BaAg3Sn2 [C2/m] by DFT (r2SCAN) -> barium electric field gradient (V_zz) -2.47 ×10²¹ V/m², asymmetry parameter of the electric field gradient at Ba 0.15, magnitude of the Ba quadrupole coupling constant 14.1 MHz, max. NQR freq. (Ba) 7.09 MHz
Cu5In [Cmmm, orthorhombic] by DFT (r2SCAN) -> ΔE_f 0.0 eV per atom
ordered RbTe0.5Se0.5 [Pnma, orthorhombic] by r2SCAN+rVV10 -> cell volume per atom 37 A^3/atom
Co3Rh [Pmmn, orthorhombic] by DFT (r2SCAN) -> ΔE_f 0.0 eV per atom
CuRhAsO6 [P-31c, trigonal] by DFT (r2SCAN) -> cell volume per atom 10 A^3/atom
SrY2Se4 [Cmcm, orthorhombic] by r2SCAN+rVV10 -> strontium electric field gradient (V_zz) 5.31 ×10²¹ V/m², asymmetry parameter of the electric field gradient at Sr 0.31, magnitude of the Sr quadrupole coupling constant 39.2 MHz, max. NQR freq. (Sr) 6.47 MHz, yttrium electric field gradient (V_zz) -4.06 ×10²¹ V/m², asymmetry parameter of the electric field gradient at Y 0.29
MgTiIrAl [F-43m, cubic] by DFT (r2SCAN) -> shear elastic modulus 80.0 GPa, modulus of elasticity 206 GPa, Poisson's ratio (μ) 0.29, volumetric mass density 8.06 g/cm3, B 161 GPa, universal anisotropy index A^U 1.6
Na2Li3CuO4 [C2/m, monoclinic] by DFT (r2SCAN) -> cell volume per atom 11 A^3/atom